Computed values

According to r2SCAN, Hf₅Sc₅Si₆ (space group Amm2) (remark: 33% if the elements aren't told apart) has a percentage area of the main crystallographic form in the equilibrium habit of 23 %.

At the r2SCAN level, CoRu₃Si₄Sr₂ (space group P4̄m2) shows a shear modulus of elasticity of 67 GPa and an elastic modulus of 159 GPa.

According to r2SCAN, AsGaOSr (space group P6₃mc) has an electron DOS mass of 0.21 m_0, a DOS effective mass md* for holes of 1.20 m_0, a minimum interband spacing to the next-higher band over near-edge electron states of 0.01 eV, a lightest principal electron mass of 0.09 m_0, a m*e along the heaviest axis of 1.32 m_0 and a magnitude of the exchange splitting of the conduction band edge of 0.00 eV.

According to r2SCAN, MnZn₈ (space group I4/mmm) has a mass per unit volume of 7.55 g/cm3, an energy relative to competing phases of 24 meV/atom, a cohesive energy per atom of 1.68 eV/atom and an electronic density of states at the Fermi level N(EF) of 0.29 per eV per atom.

At the HSE06 level, CsPrTe₃Zn (space group Cmcm) (remark: 4f levels left out) shows a computed direct gap Eg^dir of 2.07 eV and a computed Eg^SOC of 1.79 eV. In experiments on it, the band gap is 2.12 eV (orthorhombic, approximate).

At the the study of a defect (r2SCAN, against HSE06's band edges) level, a Ti_Ga center in GaPSZn (space group R3m) shows an energy of formation of the defect with the Fermi energy at the gap centre, in the growth limit that favours it of 1.79 eV.

According to r2SCAN, BaCu₉Ge₄ (space group I4/mcm) has a magnetization M of 0.0 μ_B/atom.

According to r2SCAN, MgO₅Zr₂ (space group Cmcm) has a heat of formation of -3.5 eV/atom.

According to r2SCAN, Ta2WSn (space group P42/mmc) has a bulk modulus B0 of 215 GPa.

At the r2SCAN level, AlRu₅Sc₂Si₂ (space group P4/mbm) shows a volume of 15 Å³ per atom.

At the r2SCAN level, Zr2Cl (space group P-3m1) shows a volume of 21 Å³ per atom.

At the PBE0 level, Ba4OF6 (space group P42/nmc) shows a computed energy band gap of 5.8 eV.

According to r2SCAN, a neutral V_O center in O₆SbScZn₂ (space group R3) (in the oxygen-rich limit) has a defect formation enthalpy ΔHf of 4.0 eV.

At the r2SCAN+rVV10 level, Ca₄LiNi (space group C2/c) shows a computed energy band gap of 0.0 eV.

At the r2SCAN+rVV10 level, Sn₄(CO₃)Cl₆·H₂O(001) (space group P2₁/m) shows a semilocal ionization energy of 6.46 eV and a semilocal EA of 3.25 eV.

According to r2SCAN, against HSE06's band edges, a Mn_Ge center in As₃Be₂Ge₂P (space group C2) has an acceptor ionization energy of 0.25 eV and a distance of the deepest charge transition level from the closer band edge of 0.36 eV.

According to r2SCAN, BNbO₄(112) (space group I4̄) has a γ_surf of 0.4 J m⁻².

According to r2SCAN, Al₄C₆Hf₃ (space group R3̄m) has a bulk modulus B0 of 205 GPa.

At the r2SCAN level, a Heᵢ center in fluorite-type cobalt disilicide (space group Fm3̄m) shows an interstitial helium binding energy of -2.05 eV, a ΔV on adding one He atom of 3.8 Å3 and a Δμ_tot of the cell upon incorporation of a single He atom of 0.00 μ_B.

According to r2SCAN, SiW(100) (space group P2₁3) has a γ_surf of 2.5 J m⁻².

According to G0W0 from r2SCAN, chalcopyrite cadmium silicon arsenide (space group I4̄2d) has a computed G₀W₀ quasiparticle band gap of 1.58 eV. As measured, it has a band gap of 1.6 eV (chalcopyrite, 298 K).

At the r2SCAN level, As₂YbZn₂ (space group P3̄m1) shows a formation energy of the most stable exchange antisite pair of 2.32 eV.

According to r2SCAN+rVV10, Ag₇Sn (space group P6̄m2) has a shear modulus of elasticity of 31 GPa and an elastic modulus of 84 GPa.

At the r2SCAN level, MgBe2P2 (space group P-3m1) shows a mass per unit volume of 2.43 g/cm3, an energy relative to competing phases of -81 meV/atom and a cohesive energy per atom of 3.80 eV/atom.